DFT results

| Compound | Symmetry | System | Functional | Remark | Result |
|---|---|---|---|---|---|
| YAG (Y3Al5O12) | Ia-3d | P on O's site, in the growth that favours it most, with chemical potentials relative to the elements of -0.05 eV for P and -4.25 eV for O | r²SCAN with HSE06 band edges | not checked against measurements | formation energy (charge +2, Fermi level at VBM) -1.27 eV; formation energy (charge +1, Fermi level at VBM) 1.34 eV; formation energy (charge 0, Fermi level at VBM) 4.97 eV; formation energy (charge -1, Fermi level at VBM) 8.86 eV; defect formation energy at mid-gap 4.46 eV |
| gaseous RuMeCl | - | name: chloro(methyl)ruthenium | r²SCAN-D4//ωB97X-D3(BJ) | a ground state's spin is unsure | E(triplet) − E(quintet) 0.15 eV |
| Mo(110) with 0.9×10¹⁴ Cl/cm² on its terrace | - | etch step *MoO2Cl + *Cl → MoO2Cl2(g) (the Mo is an adatom, and takes Cl from the terrace), surface area of 1.12 nm² per cell | r²SCAN+rVV10 | - | ZPE correction to the activation energy -0.02 eV; ZPE correction to the reaction energy toward the non-interacting products 0.01 eV |
| Si(100)-(2×1), with one Cl on each dimer atom | - | etch step (*Si)2(*SiCl)SiCl + MeOH(g) → (*Si)2(*SiCl)Si(OCH3) + HCl(g) (MeOH replacing Cl), 1.18 nm² cell | HSE06-D3(BJ)//r²SCAN+rVV10 with a CCSD(T) cluster correction | r2SCAN+rVV10 missed its lab check on barriers | forward barrier from the adsorbed state 0.66 eV; E_TS (relative to separated reactants) 0.49 eV; backward activation energy E_a,b (adsorbed products as reference) 0.37 eV; overall energy barrier (largest increase from any state to a subsequent one, including desorption) 0.66 eV |
| gas-phase dissociative ionization e⁻ + Fe(C4H6)(CO)3 → Fe(CO)3⁺ + 1,3-C4H6 + 2 e⁻ | - | ligand: butadiene | r²SCAN-D4//ωB97X-D3(BJ) | not checked against measurements | minimum energy thermochemically required for the reaction at 0 K 10.50 eV |
| monoclinic HfO2(-111) hydroxylated with 2.3 terminal OH, 2.3 bridging OH and 2.3 H2O per nm² | - | etch step *Hf + *OH + HF(g) + NH3(g) → *Hf-F + H2O(g) + NH3(g) (HF turning OH into H2O, with NH3 as the proton's relay), surface area of 1.31 nm² per cell | ωB97M-V//r²SCAN+rVV10 | not checked against measurements; a higher saddle may lie on the way; the saddle covers only a later part of the step | E_TS − E_IS 0.10 eV; E_TS relative to the separated reactants -1.91 eV |
| gas-phase ion-pair formation e⁻ + La(iPr-fmd) → La⁺ + iPr-fmd⁻ + e⁻ | - | iPr-fmd: N,N'-diisopropylformamidinato | r²SCAN-D4//ωB97X-D3(BJ) | not checked against measurements; a ground state's spin is unsure; an atom's spin-orbit lowering may be too small | minimum energy thermochemically required for the reaction at 0 K 7.59 eV |
| the gas-phase reaction Ru(C2H5)Cp(CO)2 → Ru(C2H5)(CO)2 + Cp | - | - | a collision-limit estimate on CCSD(T)//PBE0-D3(BJ) with Lindemann falloff | not checked against measurements | log k upper limit (base 10, k in s⁻¹) at 300 °C and 100 Pa N2 -15.6 |